DFT results

GGA-PBE predicts that orthorhombic B2AlSb3 (Imm2) (remark: doubtful: the gap is so narrow that the bands may be inverted) has a mean electron mass of 0.29 m_e.

GGA-PBE predicts that tetragonal NaReO4 (I41/a) has a mean electron mass of 3.06 m_e.

GGA-PBEsol gives monoclinic NaCrO2 (C2/m) (+3% (001) biaxial strain, out-of-plane dimension fixed) (remark: doubtful) a mean electron mass of 1.41 m_e.

PBE+D3(BJ) gives rhombohedral In4Se3S (R3m) (2 GPa) a mean electron mass of 0.06 m_e.

GGA-PBE gives rhombohedral RbBiO2 (R-3m) a mean electron mass of 0.34 m_e.

GGA-PBE predicts that CaCdAsI (Pmm2) (at 1 GPa) has a mean electron mass of 0.22 m_e.

GGA-PBE gives orthorhombic Pb4SSeTe2 (Pmm2) (+1.6% (010) biaxial strain, out-of-plane dimension fixed) a mean electron mass of 0.14 m_e.

SCAN gives tetragonal ScAlN2 (P4/mmm) (sheared by +4.5% between the [100] and [001] axes) a mean electron mass of 0.28 m_e.

GGA-PBE gives MgYGaSnN4 (Pm) a mean electron mass of 0.18 m_e.

GGA-PBE predicts that orthorhombic ZrTi3O8 (C222) (+2.4% isotropic strain within the (010) plane) has a mean electron mass of 0.67 m_e.

GGA-PBEsol predicts that 2H-CuInO2 (-1.6% isotropic strain within the (11-20) plane) has a mean electron mass of 0.52 m_e.

vdW-DF-cx predicts that tetragonal LiMg6GaO8 (P4/mmm) has a mean electron mass of 0.43 m_e.

GGA-PBEsol gives monoclinic HfZrGe2O8 (P2) (sheared by +1.12% between the [010] and [001] axes) a mean electron mass of 0.47 m_e.

GGA-PBE gives In4BP5 (Cm) (-1% biaxial strain in the (001) plane) a mean electron mass of 0.31 m_e.

GGA-PBEsol predicts that cubic Na3SbO4 (P-43n) has a mean electron mass of 0.40 m_e.

GGA-PBE gives TlI (Fm-3m) a mean electron mass of 0.31 m_e.

r²SCAN predicts that tetragonal CsRbAu2 (P4/mmm) (remark: doubtful) has a mean electron mass of 0.28 m_e.

r²SCAN gives TiSi3O8 (P-4m2) (remark: doubtful) a mean electron mass of 3.68 m_e.

LAK predicts that trigonal YInGa2O6 (P-3m1) has a mean electron mass of 0.33 m_e.

r²SCAN gives monoclinic HfZrTiSiO8 (P2) (+2% (100) biaxial strain, out-of-plane dimension fixed) (remark: doubtful) a mean electron mass of 1.30 m_e.

GGA-PBEsol gives rhombohedral Al2Se3 (R-3c) (constrained to the Al2S3 lattice) a mean electron mass of 0.34 m_e.

MS2 gives trigonal Mg3CdZn2S6 (P3m1) a mean electron mass of 0.22 m_e.

GGA-PBE gives trigonal LiNiO6Br (P312) a mean electron mass of 1.69 m_e.

r²SCAN gives tetragonal LiScO2 (I41/amd) a mean electron mass of 0.72 m_e.